{"compound": "YGaS3", "space_group": "R3m", "method": "r2SCAN+rVV10", "mean electron effective mass [m_e]": 0.24}
{"compound": "NaFeSe2", "space_group": "I-42d", "method": "r2SCAN+rVV10", "mean electron effective mass [m_e]": 1.97}
{"compound": "NaLaTiO4", "space_group": "P4/nmm", "method": "r²SCAN", "mean electron effective mass [m_e]": 0.92}
{"compound": "CaPbBr4", "space_group": "P21212", "method": "r²SCAN", "mean electron effective mass [m_e]": 1.34}
{"compound": "Hg3Te2Cl2", "space_group": "I213", "method": "r2SCAN+rVV10", "mean electron effective mass [m_e]": 0.49}
{"compound": "Li5AgAs2", "space_group": "Pmmn", "method": "r²SCAN", "mean electron effective mass [m_e]": 0.27}
{"compound": "BP", "space_group": "R3m", "method": "r²SCAN", "mean electron effective mass [m_e]": 0.33, "experiment": "BP (zincblende, F-43m): electron mass 0.67 m_e (300 K)"}
{"compound": "NaCuZrSe3", "space_group": "Pnma", "method": "r²SCAN", "mean electron effective mass [m_e]": 0.98}
{"compound": "NbTe4Br", "space_group": "C2/c", "method": "r2SCAN+D4", "mean electron effective mass [m_e]": 0.70}
{"compound": "LuSeBr", "space_group": "Pmmn", "method": "r2SCAN+D4", "mean electron effective mass [m_e]": 0.72}
{"compound": "CaB3C4N", "space_group": "P-6m2", "method": "r²SCAN", "mean electron effective mass [m_e]": 0.59}
{"compound": "RbAg2CuTe2", "space_group": "C2/m", "method": "r2SCAN+rVV10", "mean electron effective mass [m_e]": 0.18}
{"compound": "double perovskite Bi2FeCrO6", "method": "r²SCAN", "mean electron effective mass [m_e]": 8.03}
{"compound": "MgAl2Te4", "space_group": "R-3m", "method": "r2SCAN+rVV10, without spin-orbit coupling", "mean electron effective mass [m_e]": 0.34}
{"compound": "Sr2PbSe3", "space_group": "P4/mmm", "method": "r2SCAN+rVV10", "mean electron effective mass [m_e]": 0.21}
{"compound": "Tl5Se2I", "space_group": "I4/mcm", "method": "PBE", "mean electron effective mass [m_e]": 0.27}
{"compound": "TlGeIBr2", "space_group": "Cm", "method": "r2SCAN+rVV10", "mean electron effective mass [m_e]": 0.19}
{"compound": "GaBN2", "space_group": "I-42d", "method": "r²SCAN", "mean electron effective mass [m_e]": 0.38}
{"compound": "Ge3SiO8", "space_group": "Cmmm", "method": "r²SCAN", "mean electron effective mass [m_e]": 0.33}
{"compound": "thortveitite-type In2Ge2O7", "space_group": "C2/m", "method": "r²SCAN", "mean electron effective mass [m_e]": 0.27}
{"compound": "Si2HI", "space_group": "P3m1", "method": "r2SCAN+rVV10", "mean electron effective mass [m_e]": 0.33}
{"compound": "double perovskite Ba2ZnWO6", "method": "r²SCAN", "mean electron effective mass [m_e]": 1.58}
{"compound": "Ba7HfSn6O21", "space_group": "P4/mmm", "method": "r²SCAN", "mean electron effective mass [m_e]": 0.29}
{"compound": "Na2Pb2O3", "space_group": "R3c", "method": "r²SCAN", "mean electron effective mass [m_e]": 0.93}
{"compound": "Mg2ZnO3", "space_group": "I4/mmm", "method": "r²SCAN", "mean electron effective mass [m_e]": 0.33}
{"compound": "AlPS4", "space_group": "P-42c", "method": "r²SCAN", "mean electron effective mass [m_e]": 1.12}
{"compound": "rhombohedral perovskite LaGaO3", "method": "r²SCAN", "mean electron effective mass [m_e]": 0.51}
{"compound": "ordered SrMg1.2Hg0.8P2", "space_group": "C2/m", "method": "r²SCAN", "mean electron effective mass [m_e]": 0.44}
{"compound": "LiMgInTeO6", "space_group": "R3", "method": "r²SCAN", "mean electron effective mass [m_e]": 0.40}
{"compound": "wurtzite-derived Mg2SbN3", "method": "r²SCAN", "mean electron effective mass [m_e]": 0.25}
{"compound": "Na3La3Sn2S8", "space_group": "R3m", "method": "r²SCAN", "mean electron effective mass [m_e]": 0.51}
{"compound": "Zn3WN4", "space_group": "I-42m", "method": "r²SCAN", "mean electron effective mass [m_e]": 0.79}